Computed values

Within HSE06, La2AgAuSi2 [No. 12] (remark: doubtful: the cell and its end members may not have kept one structure) is found to have an energy of mixing from LaAuSi and LaAgSi in the P63/mmc structure of 3.035 meV/atom.